Relaxed structures from a DFT study of the aqueous cleavage of the In-O bond of InCl2(H2O)-OIn(OH)2(H2O) (a cluster model of In2O3) by HCl; 3 further explicit waters, its parts already together

They can include metastable forms and fragments. Learned potentials proposed many of the starting structures.

The reactants' complex (3 Cl, 13 H, 2 In and 8 O atoms, singlet), relaxed in B3LYP-D4 in a continuum of water:
26
pbc="F F F"
O -0.719 1.853 2.596
In -0.081 0.483 1.204
O 0.176 -1.013 2.905
O 2.054 1.256 1.075
O 0.755 -1.132 0.047
In 1.676 -0.921 -1.815
O -0.415 1.74 -0.652
Cl 3.593 -2.335 -2.023
Cl 0.098 -1.406 -3.581
Cl -1.05 -3.394 1.323
O -2.265 0.122 -1.856
O 2.036 1.107 -1.579
O -2.093 -0.496 0.798
H -0.812 2.72 2.172
H -0.19 -1.888 2.612
H 2.259 1.323 0.097
H 2.141 2.154 1.436
H 0.429 1.702 -1.175
H -1.103 1.301 -1.21
H -3.063 0.371 -2.347
H -2.296 -0.375 -0.163
H -1.743 -0.44 -2.46
H -0.324 -0.765 3.701
H 2.629 1.481 -2.248
H -1.979 -1.471 0.925
H 0.288 -1.98 0.216

The products' complex (3 Cl, 13 H, 2 In and 8 O atoms, singlet), relaxed in B3LYP-D4 in a continuum of water:
26
pbc="F F F"
O 1.706 -1.181 1.575
In -0.548 -0.914 1.389
O -0.139 1.188 0.975
O -2.739 -0.285 1.163
O -0.658 -1.918 -0.412
In 2.765 0.848 -1.631
O 2.432 1.049 0.404
Cl 1.427 2.435 -2.878
Cl 5.082 1.173 -2.178
Cl 2.077 -1.373 -2.28
O -2.6 -0.524 -1.514
O -0.965 -1.455 3.312
O -1.409 1.924 -1.227
H 1.997 -1.235 2.5
H -0.639 1.498 0.158
H -2.962 -0.344 0.198
H -3.355 -0.879 1.623
H 2.145 -0.363 1.184
H 3.067 1.656 0.817
H 0.835 1.292 0.758
H -1.855 -1.15 -1.263
H -3.154 -0.974 -2.168
H 0.186 -1.823 -0.886
H -0.155 -1.777 3.738
H -1.859 1.088 -1.496
H -0.679 2.044 -1.861

An intermediate (3 Cl, 13 H, 2 In and 8 O atoms, singlet), relaxed in B3LYP-D4 in a continuum of water:
26
pbc="F F F"
O -3.249 0.173 -1.051
In -1.477 0.444 -0.075
O -0.66 1.818 1.252
O -0.497 1.531 -1.832
O 0.067 -1.043 -0.162
In 2.139 -0.549 -0.079
O 1.413 0.458 1.853
Cl 2.73 1.655 -0.961
Cl 3.796 -1.699 1.254
Cl 2.479 -1.84 -2.209
O -2.335 -0.613 1.735
O -0.245 -1.337 3.199
O 0.003 -0.323 -3.68
H -3.176 0.539 -1.946
H -0.434 2.64 0.789
H -0.328 0.877 -2.572
H 0.393 1.837 -1.57
H 0.635 1.108 1.66
H 2.097 0.95 2.335
H -0.097 -1.689 -0.868
H -1.594 -0.929 2.336
H -2.857 -1.399 1.508
H -0.312 -1.093 4.135
H 0.44 -0.738 2.824
H 0.786 -0.798 -3.331
H 0.283 0.02 -4.543

An intermediate (3 Cl, 13 H, 2 In and 8 O atoms, singlet), relaxed in B3LYP-D4 in a continuum of water:
26
pbc="F F F"
O 1.162 -1.521 -0.891
In -0.355 -0.073 -1.045
O 0.988 1.02 -2.555
O -1.857 -1.002 0.1
O 0.364 1.183 0.525
In 0.917 0.573 2.549
O 1.648 -1.408 1.629
Cl -0.159 2.627 3.507
Cl 3.219 1.521 2.192
Cl 1.334 -0.525 4.761
O -1.234 -0.916 -2.992
O -1.086 -0.504 2.493
O -1.72 1.674 -1.654
H 0.834 -2.395 -1.151
H 0.879 1.986 -2.553
H -2.723 -0.598 -0.06
H -1.057 -1.344 2.977
H 2.596 -1.549 1.776
H -2.522 1.4 -2.131
H 1.005 1.836 0.204
H -0.576 -1.013 -3.702
H -1.62 -1.8 -2.872
H 1.497 -1.491 0.618
H -1.431 -0.726 1.548
H -2.033 2.182 -0.886
H 1.933 0.863 -2.389

An intermediate (3 Cl, 13 H, 2 In and 8 O atoms, singlet), relaxed in B3LYP-D4 in a continuum of water:
26
pbc="F F F"
O 0.417 1.318 1.756
In -1.071 0.131 0.917
O -2.282 1.193 -0.379
O -2.509 0.479 2.706
O 0.377 -0.365 -0.915
In 2.719 -0.21 -0.789
O 2.041 1.739 -0.096
Cl 5.056 0.561 -0.591
Cl 2.664 -1.953 0.883
Cl 2.723 -0.879 -3.116
O -0.743 1.356 -2.525
O -1.247 -1.906 1.18
O -0.495 -2.823 -1.19
H 0.212 -3.479 -1.092
H -2.603 2.002 0.048
H -2.666 1.42 2.899
H -2.179 0.099 3.538
H 0.866 0.85 2.477
H 2.772 2.307 0.197
H 1.386 1.613 0.722
H -1.439 1.418 -1.808
H -1.192 0.978 -3.297
H 0.034 0.241 -1.652
H -2.111 -2.116 1.566
H 0.116 -1.306 -1.172
H -0.847 -2.666 -0.267

An intermediate (3 Cl, 13 H, 2 In and 8 O atoms, singlet), relaxed in B3LYP-D4 in a continuum of water:
26
pbc="F F F"
O 0.262 0.176 1.758
In -1.361 0.107 0.467
O -3.035 -0.183 -0.694
O -2.643 1.073 2.119
O 0.056 -0.858 -1.153
In 2.495 0.052 -1.519
O 1.681 1.931 -0.948
Cl 4.854 0.772 -1.718
Cl 2.851 -2.422 -1.68
Cl 1.597 0.313 -3.829
O 2.541 -0.32 0.725
O -1.788 -2.03 1.257
O -0.742 2.043 -0.391
H 0.289 2.01 -0.652
H -3.182 0.602 -1.243
H -2.295 0.954 3.019
H -3.558 0.745 2.145
H 0.103 -0.368 2.544
H 2.144 2.253 -0.159
H -0.985 -2.533 1.474
H 2.762 -1.245 0.92
H 1.623 -0.145 1.16
H -0.356 -0.804 -2.035
H -2.281 -2.584 0.629
H 0.197 -1.811 -1
H -1.231 2.273 -1.197

The products' complex (3 Cl, 13 H, 2 In and 8 O atoms, singlet), relaxed in B3LYP-D4 in a continuum of water:
26
pbc="F F F"
O 0.755 -1.399 -1.463
In -0.404 0.248 -1.957
O -0.579 1.155 -3.78
O 1.857 -1.142 0.829
O 1.37 1.564 -1.278
In 0.78 -0.422 2.663
O -1.026 -1.148 1.455
Cl -0.743 0.64 4.317
Cl 2.94 0.532 3.433
Cl 0.915 -2.674 3.694
O -2.131 -1.149 -2.622
O -1.423 0.818 -0.219
O 0.511 1.493 1.35
H 0.244 -2.22 -1.533
H 0.03 1.908 -3.821
H 1.372 -1.25 -0.074
H -2.278 1.245 -0.377
H 2.649 -0.613 0.645
H -1.788 -1.361 2.017
H 1.353 1.606 -0.294
H -2.55 -1.619 -1.882
H -2.855 -0.687 -3.079
H 0.446 2.311 1.868
H -1.335 -0.438 0.81
H -0.345 1.407 0.818
H 2.236 1.196 -1.518

The reactants' complex (3 Cl, 13 H, 2 In and 8 O atoms, singlet), relaxed in B3LYP-D4 in a continuum of water:
26
pbc="F F F"
O 1.047 -1.032 1.946
In 1.328 0.859 -0.944
O 1.504 -1.197 -0.639
O 2.592 2.174 -1.851
O -0.37 1.142 0.275
In -1.139 -0.365 1.652
O -0.073 0.781 -2.729
Cl -1.091 1.317 3.454
Cl -2.055 -2.232 2.958
Cl -2.91 -0.326 -2.251
O 2.51 1.297 1.017
O -3.167 0.267 0.804
O -1.028 -1.72 -0.168
H 1.399 -1.308 1.048
H 2.158 -1.638 -1.2
H 2.289 2.332 -2.759
H 2.235 0.635 1.681
H -0.984 0.414 -2.565
H -3.192 0.134 -0.18
H 1.188 -1.774 2.556
H -1.604 -1.38 -0.895
H 3.474 1.207 0.935
H -0.089 -1.673 -0.514
H -3.931 -0.22 1.156
H 0.276 0.294 -3.495
H -0.368 2.01 0.707
